{"compound": "near-interfacial V_Si center in a HfO2-on-Si(001) stack", "system": "on the Si side, 8.5 Å from interface 1 (HfO2 on the top (001) face of Si), site with 4 Si nearest neighbors", "method": "HISS", "remark": "one site in one model; one charge is only metastable; the defect moves or rebonds away from this site; not converged with the cell's size; the same calculation in HSE06 missed its lab check", "thermodynamic transition level ε(-1/-2) relative to the Si valence band maximum [eV]": 1.43}
{"compound": "(101) surface of α-cristobalite SiO2 with 4.9 Q³ silanols/nm²", "system": "band of the O-H stretch of OH bonded to Si (3 modes per cell) at the reacting site before the step O-H* + HfBr4 → O-HfBr3* + HBr, simulation cell of 1.6 nm²", "method": "r²SCAN+rVV10", "remark": "such values missed their lab check in r2SCAN+rVV10", "intensity-weighted ⟨ν̃_harm⟩ [cm⁻¹]": 3772, "anharmonic wavenumber estimated from a Morse potential [cm⁻¹]": 3582, "harmonic frequency ω of the deuterated analog (D for H) [cm⁻¹]": 2747}
{"compound": "4H-SiC", "system": "silicon vacancy defect (Vac_Si), 4H polytype, charge -4, on the Si site with 4 C at 1.88 to 1.89 Å, atom: C with 3 Si at 1.77 Å, 2.1 Å from the defect", "method": "HSE06 ΔSCF on r²SCAN geometries", "remark": "such values missed their lab check", "C 1s core-level shift relative to the same site in the perfect crystal [eV]": -3.47, "C 1s binding energy minus its site-averaged value in the defect-free lattice [eV]": -3.50}
{"compound": "CH3NHCCH2 adsorbed on the Co (0001) facet", "method": "rev-vdW-DF2", "shortest adsorbate-to-substrate C–Co bond distance [Å]": 1.90, "shortest adsorbate-to-substrate N–Co bond distance [Å]": 2.08, "d_C–C of the adsorbed species [Å]": 1.43, "d_max(C-N) within the adsorbate [Å]": 1.47}